Simulation summary

| Crystal | Space group | System | Theory | Theoretical absorption onset relative to the band gap [eV] | Polarization anisotropy of the absorption onset [eV] | Absorption coefficient at 589 nm [per μm] | Theoretical maximum solar cell efficiency for a film 500 nm thick [%] | Real part of the complex refractive index at 589 nm | Birefringence Δn at 589 nm |
|---|---|---|---|---|---|---|---|---|---|
| lithium aluminum disulfide | Pmc21 | gap: HSE06, wavelength: 589, thickness: 500 | an independent-particle absorption spectrum (r2SCAN+rVV10, shifted to HSE06's gap) | 0.45 | 0.53 | 0.00 | 0.0 | 2.09 | 0.027 |